Computed values

PdGeTe4 (P2/m)
functional: rev-vdW-DF2
mean atomic volume: 25.9 Å³ per atom